Simulation summary

AlH3Cl* → AlH3* + Cl* on W(110); harmonic transition-state theory on rev-vdW-DF2 (remark: this method missed its lab check on barriers); log10 of the forward rate constant in s⁻¹ at 200 °C 8.3; log10 of the forward rate constant in s⁻¹ at 300 °C 9.1; log10 of the forward rate constant in s⁻¹ at 400 °C 9.7; log10 kb (s⁻¹ per site, unit coverages) at 300 °C 8.8
gas-phase reaction CuO → Cu + O; r2SCAN+rVV10//PBE0-D3(BJ) (remark: not checked against measurements); ΔH_rxn at 298 K 322.4 kJ/mol
clean alpha-phase MoO3(010) substrate after SiH2Cl2 adsorption, undissociated, 0.77 molecules/nm²; r2SCAN+rVV10 (remark: at best metastable, as a reacted form is lower in r2SCAN+rVV10); Bader charge on the adsorbate (net, positive for electron loss) 0.04 e; vacuum level shift upon adsorption -0.30 eV
clean (0001) surface of β-Si3N4, Cl atom (bonded to H, and to Si of the surface) of intact adsorbed HCl, θ = 0.67 nm⁻²; PBEsol ΔSCF on r2SCAN+rVV10 geometries (remark: not checked against measurements; the surface is metastable, as it has a lower form; at best metastable, as a reacted form is lower); Cl 2p3/2 binding energy minus that of Cl bonded to H in gaseous HCl 0.21 eV
zirconium-alloyed rutile TiO2 containing 1 Zr in place of Ti per 8 formula units, (101)-oriented film, in-plane lattice fixed to that of RuO2, space group P1, axes as in undistorted rutile, single-domain state at 0 K, strain held fixed; DFT (LDA) (remark: the same calculation in r2SCAN+rVV10 missed its lab check; a very soft mode makes the permittivity uncertain normal to the film; functionals disagree on whether it's polar; for one orientation of the dopants; the cell is polar, so this may be a frozen ferroelectric's response; undoped rutile TiO2 comes out much too soft); minimum eigenvalue of the total (electronic + ionic) dielectric tensor 115; intermediate principal component of the diagonalized static dielectric tensor 141; static relative permittivity εr (maximum principal value) 434
c-In2O3, complex formed by the hydrogen interstitial and a native oxygen interstitial (H_{i}–O_{i}), charge +1, C1 symmetry, local vibrational mode: the 4th highest of 4, mainly a stretch of O-O; DFT-r2SCAN (remark: its lab check passed, but had no case like this); isotopic shift in harmonic frequency when the defect's ¹⁶O is replaced by ¹⁸O -25.2 1/cm; Δω_harm (¹⁶O → ¹⁸O, one O at 1.48 Å from the defect O) -25.4 1/cm
F-terminated m-ZrO2(-111) (18.0 F nm⁻²), reaction Zr* + 4 F* + C2H6(g) → Zr vacancy + ZrF3(C2H5)(g) + HF(g) at a top Zr atom (originally bonded to already come out onto the surface, 6.4 Å from its site, and has 6 F), with surface reconstruction, 1.33 nm² surface cell; RPBE//r2SCAN+rVV10 (remark: r2SCAN+rVV10 missed its lab check on which materials etch; the surface has many rebuilt forms, and lower ones may exist; the surface is metastable, as it has a lower form); energy of the overall reaction per atom removed 3.32 eV
CH3CH2OH* + I* -> CH3CH2O* + HI* on Cu (111); optB88-vdW//rev-vdW-DF2 (remark: not checked against measurements); reaction energy E_rxn, non-interacting separate adsorbates 1.46 eV
4H-SiC, bromine incorporated on the carbon sublattice (Br_{C}), polytype 4H, h site of the C sublattice, defect charge +3; DFT-HSE06 (remark: from a small supercell, whose images affect the defect strongly); nearest-neighbor Br–Si distance (3 Si atoms) 2.30 Å; force constant k of the Br–Si stretch (3 nearest Si atoms) 6.6 eV/Å²; distance between Br and its 4th closest Si neighbour 2.33 Å; Br–Si stretching force constant for the 4th nearest Si atom 5.7 eV/Å²
gaseous Ru(CO)2(N2)⁺, doublet, cation of: dicarbonyl(dinitrogen)ruthenium; ωB97X-D3(BJ); length of the shortest bond between central Ru and ligand C 1.863 Å; longest Ru–C distance from the central atom to a ligand 1.928 Å; ruthenium–nitrogen distance (centre to ligand) 2.120 Å; angle subtended at Ru by two C atoms 88 °; smallest angle between Ru–C and Ru–N bonds at the same Ru atom 93 °; max. bond angle C-Ru-N 179 °
the reaction Mo(CH2CHCH2)* → Mo* + CH2CHCH2* on Mo(321); rev-vdW-DF2 (remark: this method puts whole depositions too far uphill); reaction energy E_rxn, non-interacting separate adsorbates -0.01 eV
hydroxylated monoclinic HfO2(-111) surface (2.3 terminal OH/nm², 2.3 bridging OH/nm²), O atom (bonded to C and Hf; accepting an H bond from O) of intact adsorbed Hf(OMe)4, θ = 0.76 nm⁻²; r2SCAN on r2SCAN+rVV10 geometries (remark: a bond of the surface opens); Q_Bader of O (ground state) -1.22 e; q_Bader(O) with the core hole (hole charge included) -0.71 e; extra electrons in the adsorbate's Bader volumes with the core hole relative to the ground state (overestimate of charge transfer) 0.18
Hf(NMe2)4 adsorbed on a free monolayer of WS2, undissociated, 0.72 molecules/nm²; RPBE-D3//r2SCAN+rVV10 (remark: not checked against measurements); ΔE_ads (negative means binding) -0.86 eV
amorphous mixed oxide of indium, gallium and zinc in the atomic proportions 1:2:1, O atom (bonded to 3 In and 1 Ga; to 2 In and 1 Ga without the defect; 3.41 Å from the defect) at interstitial H (charge +1; as a hydroxyl; nearest metals In at 2.7 Å, Ga at 2.9 Å, In at 2.9 Å, Ga at 3.2 Å and Ga at 3.3 Å); HSE06 on r2SCAN geometries (remark: such values missed their lab check; a learned potential made the glass; includes a lasting rearrangement of the glass); NQCC C_Q for ¹⁷O -2.62 MHz
gaseous SF⁺, triplet, cation of: sulfur monofluoride; B2GP-PLYP-D3(BJ)//ωB97X-D3(BJ) (remark: the singlet is spin-contaminated, so the true gap is probably about twice this); ΔE_elec(singlet − triplet) 0.43 eV
decomposition of CH2CH* to CH2* + CH* on the Si-terminated (10-11) facet of hexagonal-phase MoSi2; harmonic transition-state theory on optB88-vdW//rev-vdW-DF2 (remark: the same calculation in rev-vdW-DF2 missed its lab check on barriers); log10 of the forward rate constant in s⁻¹ at 200 °C 2.8; log10 of the forward rate constant in s⁻¹ at 300 °C 4.6; log10 of the forward rate constant in s⁻¹ at 400 °C 5.9; log10 kb (s⁻¹ per site, unit coverages) at 300 °C 3.3
gas-phase dissociative electron attachment e⁻ + TaCl4(OSiMe3) → TaCl3(OSiMe3)⁻ + Cl; ωB97M-V//ωB97X-D3(BJ) (remark: not checked against measurements; far from the other functionals; spin-contaminated); thermochemical threshold at 0 K 2.20 eV
transition state for the gas-phase ligand-exchange reaction NbBr5 + Al(CH3)3 → Nb(CH3)Br4 + Al(CH3)2Br, step 2 of 2 on the singlet surface; ωB97X-D3(BJ); niobium–bromine distance for the bond that the reaction cleaves 2.89 Å; MBO of the Nb–Br bond that breaks in the reaction 0.45; aluminum–carbon distance for the bond that the reaction cleaves 2.90 Å; MBO of the Al–C bond that breaks in the reaction 0.11; d(Nb–C) for the bond formed by the reaction 2.20 Å; MBO of the Nb–C bond that forms in the reaction 1.07
argutite (GeO2), complex formed by the germanium vacancy and the oxygen vacancy (V_{Ge}–V_{O}), charge -1, spin 1/2, about Cs symmetry, nucleus: Ge with 6 O at 1.78 to 1.95 Å, 3.34 Å from the atom with the most spin, mean of 2 alike; DFT-HSE06; e²qQ/h of ⁷³Ge 43.9 MHz; asymmetry of the EFG tensor 0.50; spin-up minus spin-down electron count in the atom's Voronoi cell -0.001 electrons
1st TS of Si-O scission in SiO2 wet etching (etchant HF, water solvent, cluster model Si(OSiH3)F2-OSiH3), 1 further explicit water, etchant at 1 mol/L, associative path; at this point: Si-F forms and H transfer; ωB97M-V/SMD//B3LYP-D4; Si-O Wiberg bond order (bond to the leaving group) 0.73; q_IAO(central Si) 2.01 e; partial charge on the leaving oxygen from intrinsic atomic orbital analysis -1.02 e; WBI of the forming Si–F bond 0.26
amorphous mixed oxide of indium, gallium and zinc in the atomic proportions 1:1:4, O atom (bonded to 4 Zn; 3.18 Å from the defect) at an O vacancy holding one H (charge +1; as H on metal; the missing O was bonded to 2 Ga and 1 Zn; nearest metals Zn at 1.9 Å, Ga at 1.9 Å, Ga at 1.9 Å, Ga at 3.2 Å and Ga at 3.4 Å); LAK on r2SCAN geometries (remark: such values missed their lab check; a learned potential made the glass); NQCC C_Q for ¹⁷O -2.80 MHz
hexagonal ZrB2 (P6/mmm), ruthenium diffusion by exchange with a vacancy, on the Zr sublattice, in a pair with one Zr vacancy; RPBE on r2SCAN geometries (remark: not checked against measurements; may not be converged with the cell's size); vacancy–solute binding energy, positive for attraction 0.65 eV
aqueous Si(CH3)(OH)2-NHSiH3 + HF + H3O⁺ reaction (Si–N cleavage, SiCN cluster model), associative route in 1 M pre-associated etchant with 3 extra explicit solvent waters; ωB97M-V/SMD//B3LYP-D4 (remark: this method missed its lab check; ωB97M-V's Si-N barriers are far below those from measured etch rates); Gibbs free energy of activation ΔG‡ at 25 °C for the greatest climb from the reactants or any previously reached minimum 21.0 kJ/mol; log10(k_Eyring/s⁻¹) per bond at 25 °C with 1 mol/L pre-associated etchant 9.1
gaseous RuCpMe⁻, doublet, anion of: (cyclopentadienyl)(methyl)ruthenium; ωB97X-D3(BJ) (remark: a ground state's spin is unsure); Ru partial atomic charge (Hirshfeld) 0.12 e; sum of Hirshfeld atomic charges over the C5H5 ligand -0.68 e; methyl ligand charge (Hirshfeld) -0.43 e; Hirshfeld spin population ρ_spin(Ru) 0.84; Hirshfeld spin population on the Cp ligand 0.10; Hirshfeld spin population on the methyl ligand 0.06
amorphous mixed oxide of indium, gallium and zinc in the atomic proportions 3:1:2, O atom (bonded to 1 In and 2 Zn; 2.93 Å from the defect) at interstitial H (charge -1; as a hydroxyl; nearest metals Zn at 2.2 Å, In at 2.4 Å, In at 2.6 Å, In at 2.7 Å and Ga at 3.0 Å); LAK on r2SCAN geometries (remark: such values missed their lab check; a learned potential made the glass; metals trap two of the electrons, and in HSE06 such forms are almost never as stable as charge +1); NQCC C_Q for ¹⁷O 2.40 MHz
gas-phase reaction Si(CH3)3(N(CH3)2) + SiH3OH → Si(CH3)3(OSiH3) + HN(CH3)2, second reactant: a molecular model of a lone silanol, in its smallest model; surface modeled: silica; CCSD(T)//ωB97X-D3(BJ) (remark: not checked against measurements); heat of reaction ΔH at 298 K -67.5 kJ/mol
CH2CCCHCHCHC* on Rh(211); r2SCAN+rVV10//rev-vdW-DF2 (remark: the same calculation in rev-vdW-DF2 missed its lab check; the slab's lower magnetic state isn't used); E_f (vs. CH4(g), H2(g)) 6.49 eV
OH-terminated α-cristobalite SiO2(101), 4.9 single SiOH/nm², reaction O-H* + B2H6 → O-B2H5* + H2 (first ligand exchange), periodic surface cell, 1.63 nm²; ωB97M-V//r2SCAN+rVV10 with a CCSD(T) cluster correction (remark: not checked against measurements); adsorption energy before reaction (negative if bound) -0.30 eV
Si, complex formed by substitutional arsenic and substitutional gallium (As_{Si}–Ga_{Si}), charge state 0; DFT-r2SCAN (remark: such values missed their lab check; one k-point can split like atoms by about 0.3 eV; the frozen core may make Si's shifts 10 to 20% too large); mean Si 2p BE shift vs. defect-free bulk in the initial-state approximation (3 atoms 3.0 Å from the defect centre, lower-valued of 2 groups at this distance) -0.37 eV; average initial-state Si 2p core-level shift (CLS, binding-energy scale) from pristine bulk for 2 atoms in the shell 3.0 Å from the defect center, higher in value of the shell's 2 environments 0.48 eV; Si 2p XPS binding energy shift from the pristine host (initial-state approximation, one atom 3.1 Å away from the defect center) 0.47 eV; Si 2p core-electron binding energy shift ΔCEBE referenced to defect-free bulk (initial-state model, mean of 5 atoms at a distance of 4.0 Å from the defect centre) 0.07 eV; Si 2p core-electron binding energy shift ΔCEBE referenced to defect-free bulk (initial-state model, mean of 3 atoms at a distance of 4.8 Å from the defect centre) -0.09 eV
C (Fd-3m), recoiling C atom, bonded to 4 C, 184-atom cell at 0 K, kicked along [0.69 1 -0.38], 54° from pointing at a bonded neighbour, on a line that passes 0.8 Å from the C atom 4.3 Å ahead, one trajectory after a recoil of 46.9 eV; r2SCAN molecular dynamics; PKA displacement at t = 24.5 fs 3.42 Å; PKA displacement at t = 37.18 fs 3.79 Å; PKA displacement at t = 54.44 fs 4.01 Å; PKA displacement at t = 81.93 fs 3.66 Å; PKA displacement at t = 122.04 fs 3.95 Å; PKA displacement at t = 181.55 fs 3.73 Å
amorphous RuO2 film on Ru(0001) bearing 3.8 OH/nm² (model of the native oxide on Ru), WF6 adsorbed, simulation cell cross-section 1.57 nm²; transition-state theory on rev-vdW-DF2//r2SCAN+rVV10 (remark: not checked against measurements; includes a rearrangement of the surface; its electronic state is in doubt; one patch of a glass that a learned potential made); Arrhenius parameter Ea of molecular desorption at 250 °C 0.71 eV; log10 of the rate coefficient for molecular desorption in s⁻¹ at 150 °C 9.0; log10 of the rate coefficient for molecular desorption in s⁻¹ at 250 °C 10.6; log10 of the rate coefficient for molecular desorption in s⁻¹ at 350 °C 11.7; log10 of the rate coefficient for molecular desorption in s⁻¹ at 450 °C 12.5
gaseous CHFI, name: fluoroiodomethyl radical; ωB97M-V//ωB97X-D3(BJ); change in cation energy upon geometry optimization from the neutral structure -0.62 eV; ΔE_relax (anion, neutral geometry → anion geometry) -1.11 eV